DFT results

When SiCl3OH adsorbed on Si-terminated tetragonal WSi2(112) precovered with 12.9 O per nm² (1.24 nm² cell) is calculated with RPBE//rev-vdW-DF2 (remark: the same calculation in rev-vdW-DF2 missed its lab check on clean surfaces; the surface itself rearranges; it may split as it lands; may include a further rebuilding of the surface), the adsorption energy E_ads (negative = bound) is -0.03 eV.
When fluorine adatom on oxygen-precovered ruthenium (0001) (13.8 × 10¹⁴ O atoms/cm²) (1.02 nm² surface supercell) is calculated with rev-vdW-DF2 (remark: this method missed its lab check on clean surfaces), the adsorption energy E_ads (negative = bound) is -2.77 eV and the change in adsorbate binding energy from the clean surface (positive = weakened, negative = strengthened) is 1.51 eV.
When chd adsorbed on Rh(111) precovered with 1.9 (MeCp) per nm² (1.57 nm² cell, chd: 1,3-cyclohexadiene) is calculated with r2SCAN+rVV10//rev-vdW-DF2 (remark: the same calculation in rev-vdW-DF2 missed its lab check on clean surfaces; the slab's lower magnetic state isn't used), the adsorption energy E_ads (negative = bound) is -2.53 eV.
We ran r2SCAN+rVV10//rev-vdW-DF2 on CH₃OH adsorbed on the Mo(321) surface precovered with 5.4 × 10^14 I atoms/cm² (1.11 nm² surface supercell) (remark: the same calculation in rev-vdW-DF2 missed its lab check on clean surfaces) and found that its adsorption energy E_ads (negative = bound) is -0.60 eV and its change in adsorbate binding energy from the clean surface (positive = weakened, negative = strengthened) is 0.60 eV.
We ran rev-vdW-DF2 on Al(CH3CH(CH2)CH3)3 adsorbed on Al-terminated θ-CuAl2(001) precovered with 1.6 dmap per nm² (1.83 nm² cell, dmap: 1-dimethylamino-2-propoxide) (remark: this method missed its lab check on clean surfaces; the layer rearranges into a higher form than its reference, and a lower one may exist; an adsorbed state may be short-lived; it may split as it lands) and found that its adsorption energy E_ads (negative = bound) is -1.04 eV and its change in adsorbate binding energy from the clean surface (positive = weakened, negative = strengthened) is 0.28 eV.
We ran rev-vdW-DF2//r2SCAN+rVV10 on Mo(CO)₆ on fluorinated cubic bixbyite Y₂O₃(111) with F_br at 3.1 nm⁻² (molecular adsorbate, areal density 0.52 nm⁻²) (remark: not checked against measurements; a bond of the surface opens) and found that its adsorption energy (negative if bound) is -0.83 eV.
When GaMe3 adsorbed on bare 4H-SiC(11-20) (molecular adsorbate, areal density 0.93 nm⁻²) is calculated with rev-vdW-DF2//r2SCAN+rVV10 (remark: the same calculation in r2SCAN+rVV10 missed its lab check; partly dissociated, with a bond stretched by over 18%; at best metastable, as a reacted form is lower in r2SCAN+rVV10), the adsorption energy (negative if bound) is -2.34 eV.
When C₂H₆ on GaN(0001) where each top Ga atom carries either OH (three in four) or H₂O (one in four) (molecular adsorbate, areal density 0.95 nm⁻²) is calculated with rev-vdW-DF2//r2SCAN+rVV10 (remark: not checked against measurements; the slab has an unscreened polarization field; the surface is metastable, as it has a lower form), the adsorption energy (negative if bound) is -0.19 eV.
We ran RPBE//rev-vdW-DF2 on Al(CH3)3 adsorbed on Al-terminated RuAl(100) precovered with 1.9 dmbd per nm² (1.61 nm² cell, dmbd: 2,3-dimethylbutadiene) (remark: the same calculation in rev-vdW-DF2 missed its lab check on clean surfaces) and found that its adsorption energy E_ads (negative = bound) is 0.04 eV.
When Ir(CH₂CHCH₂)₃ adsorbed on CH₃C-precovered Ir(111) with 5.0 CH₃C per nm² (1.61 nm² surface supercell) is calculated with r2SCAN+rVV10//rev-vdW-DF2 (remark: the same calculation in rev-vdW-DF2 missed its lab check on clean surfaces), the adsorption energy E_ads (negative = bound) is -0.99 eV.
When iPrOH adsorbed on hydroxylated monoclinic HfO2(-111), with 2.3 terminal OH, 2.3 bridging OH and 2.3 H2O per nm² (molecular adsorbate, areal density 0.76 nm⁻²) is calculated with HSE06-D3//r2SCAN+rVV10 (remark: not checked against measurements), the adsorption energy (negative if bound) is -1.26 eV.
When SiCl₄ adsorbed on the CH₂CHCH₂-precovered (1.7 nm⁻²), Ni/Si-terminated NiSi(111) surface (1.16 nm² surface supercell) is calculated with rev-vdW-DF2 (remark: this method missed its lab check on clean surfaces), the adsorption energy E_ads (negative = bound) is -0.46 eV and the change in adsorbate binding energy from the clean surface (positive = weakened, negative = strengthened) is -0.05 eV.
We ran ωB97M-V//r2SCAN+rVV10 on CHF3 adsorbed on bare hexagonal La2O3(0001) (coverage 0.83 per nm², intact) (remark: not checked against measurements) and found that its adsorption energy (negative if bound) is -0.38 eV.
When adsorbed SiCl₄ on Si-terminated Mo₃Si(110) carrying 7.4 pre-adsorbed Br per nm² (1.35 nm² surface supercell) is calculated with r2SCAN+rVV10//rev-vdW-DF2 (remark: the same calculation in rev-vdW-DF2 missed its lab check on clean surfaces), the adsorption energy E_ads (negative = bound) is -0.38 eV and the change in adsorbate binding energy from the clean surface (positive = weakened, negative = strengthened) is 0.10 eV.
We ran r2SCAN+rVV10 on hexafluorobutadiene adsorbed on Si0.5Ge0.5(100)-(2×1), with one Cl on each dimer atom (molecular adsorbate, areal density 0.82 nm⁻²) (remark: not checked against measurements; one random arrangement of the alloy) and found that its adsorption energy (negative if bound) is -0.34 eV.
When CH₃CH(CH₃)NCHCH₃ on η2-CuAl(001) with mixed Al/Cu termination (cell axes ordered b < c < a) is calculated with optB88-vdW//rev-vdW-DF2 (remark: the same calculation in rev-vdW-DF2 missed its lab check), the adsorption energy E_ads (negative = bound) is -1.93 eV and the formation energy relative to CH₄(g), NH₃(g) and H₂(g) is 2.55 eV.
When atomic I adsorbed on Ni-terminated δ-Ni₂Si(100) (axes b < a < c) precovered with 5.7 CO per nm² (1.05 nm² surface supercell) is calculated with r2SCAN+rVV10//rev-vdW-DF2 (remark: the same calculation in rev-vdW-DF2 missed its lab check on clean surfaces; the layer rearranges into a higher form than its reference, and a lower one may exist), the adsorption energy E_ads (negative = bound) is -2.62 eV and the change in adsorbate binding energy from the clean surface (positive = weakened, negative = strengthened) is 0.62 eV.
When RuO4 adsorbed on Si(110), with one H on each top Si atom (coverage 0.80 per nm², intact) is calculated with r2SCAN+rVV10 (remark: not checked against measurements; at best metastable, as a reacted form is lower in r2SCAN+rVV10; a bond of the surface opens), the adsorption energy (negative if bound) is -2.80 eV.
We ran r2SCAN+rVV10//rev-vdW-DF2 on atomic I adsorbate on Si-terminated NbSi₂(10-12) with a preadsorbed Si density of 13.7 per nm² (1.53 nm² surface supercell) (remark: the same calculation in rev-vdW-DF2 missed its lab check on clean surfaces; the surface itself rearranges; the layer has a lower arrangement that the search missed) and found that its adsorption energy E_ads (negative = bound) is -2.74 eV and its change in adsorbate binding energy from the clean surface (positive = weakened, negative = strengthened) is 0.15 eV.
We ran RPBE//rev-vdW-DF2 on HCN adsorbed on the mixed aluminum/cobalt-terminated (110) face of CoAl already covered with 2.2 iodine atoms per square nanometer (0.91 nm² surface supercell) (remark: the same calculation in rev-vdW-DF2 missed its lab check on clean surfaces) and found that its adsorption energy E_ads (negative = bound) is -1.51 eV and its change in adsorbate binding energy from the clean surface (positive = weakened, negative = strengthened) is -0.03 eV.
We ran RPBE//rev-vdW-DF2 on adsorbed AlH(CH₃)₂ on the mixed Al/Ni-terminated (110) surface of NiAl with an ethylcyclopentadienyl (EtCp) precoverage of 3.0 per nm² (1.64 nm² surface supercell) (remark: the same calculation in rev-vdW-DF2 missed its lab check on clean surfaces) and found that its adsorption energy E_ads (negative = bound) is -0.43 eV.
We ran optB88-vdW//rev-vdW-DF2 on atomic Cl adsorbed on Si-terminated MnP-type RhSi(011) (axes b < a < c) precovered with 4.4 PF3 per nm² (1.58 nm² surface supercell) (remark: the same calculation in rev-vdW-DF2 missed its lab check on clean surfaces) and found that its adsorption energy E_ads (negative = bound) is -3.36 eV and its change in adsorbate binding energy from the clean surface (positive = weakened, negative = strengthened) is 0.27 eV.
We ran rev-vdW-DF2//r2SCAN+rVV10 on Ta(NtBu)(NEt2)3 adsorbed on bare rutile SnO2(110) (coverage 0.58 per nm², intact) (remark: not checked against measurements; the gap nearly closes, so it's sensitive to the cell and method; depends on the slab's thickness) and found that its adsorption energy (negative if bound) is -2.78 eV.
When atomic F adsorbed on Ru/Si-terminated CsCl-type RuSi(110) precovered with 14.4 F per nm² (0.97 nm² surface supercell) is calculated with r2SCAN+rVV10//rev-vdW-DF2 (remark: the same calculation in rev-vdW-DF2 missed its lab check on clean surfaces; the surface itself rearranges; the layer rearranges into a lower form than its reference; an adsorbed state may be short-lived; the layer has a lower arrangement that the search missed; the search may have missed a lower arrangement of the layer; may include a further rebuilding of the surface; the layer is metastable), the adsorption energy E_ads (negative = bound) is -4.24 eV.
When SiH₃Cl on tetragonal MoSi₂(112), Si-terminated, precovered with N(CH₃)₂ (4.0 nm⁻²) (1.24 nm² surface supercell) is calculated with RPBE//rev-vdW-DF2 (remark: the same calculation in rev-vdW-DF2 missed its lab check on clean surfaces), the adsorption energy E_ads (negative = bound) is 0.21 eV and the change in adsorbate binding energy from the clean surface (positive = weakened, negative = strengthened) is 0.07 eV.
We ran RPBE//rev-vdW-DF2 on atomic I on NiSi₂(111), Si termination, precovered by 6.1 I per nm² (1.15 nm² surface supercell) (remark: the same calculation in rev-vdW-DF2 missed its lab check on clean surfaces) and found that its adsorption energy E_ads (negative = bound) is -1.15 eV and its change in adsorbate binding energy from the clean surface (positive = weakened, negative = strengthened) is 0.92 eV.
When adsorbed N atom on the bare (100) surface of nickel (adsorbate loading of 1.04 per nm²) is calculated with RPBE (remark: the same calculation in r2SCAN+rVV10 missed its lab check), the adsorption energy (negative if bound) is -5.66 eV and the E(adsorbate/surface) − E(surface) − ½E(N₂) is -0.59 eV.
When Hf(NMe2)4 adsorbed on bare zinc-blende ZnS(110) (molecular adsorbate, areal density 0.82 nm⁻²) is calculated with rev-vdW-DF2//r2SCAN+rVV10 (remark: the same calculation in r2SCAN+rVV10 missed its lab check), the adsorption energy (negative if bound) is -1.60 eV.
We ran optB88-vdW//rev-vdW-DF2 on CH₃CHNCH₃ on Al-terminated Ni₂Al₃(10-11) (remark: the same calculation in rev-vdW-DF2 missed its lab check) and found that its adsorption energy E_ads (negative = bound) is -2.39 eV and its formation energy relative to CH₄(g), NH₃(g) and H₂(g) is 1.02 eV.
We ran rev-vdW-DF2//r2SCAN+rVV10 on ZrCp(NMe2)3 adsorbed on hydroxylated wurtzite ZnO(0001), with 5.6 bridging OH per nm² (molecular adsorbate, areal density 0.92 nm⁻²) (remark: not checked against measurements; partly dissociated, with a bond stretched by over 18%; the slab has an unscreened polarization field; a bond of the surface opens) and found that its adsorption energy (negative if bound) is -1.95 eV.
When Si₂H₆ adsorbed on freestanding monolayer h-BN (molecular adsorbate, areal density 0.74 nm⁻²) is calculated with HSE06-D3//r2SCAN+rVV10 (remark: not checked against measurements), the adsorption energy (negative if bound) is -0.35 eV.
We ran r2SCAN+rVV10 on CO on the clean (001) surface of tetragonal β-Mo₂N-type W₂N (molecular adsorbate, areal density 0.68 nm⁻²) (remark: this method missed its lab check; the surface is metastable, as it has a lower form) and found that its adsorption energy (negative if bound) is -2.16 eV.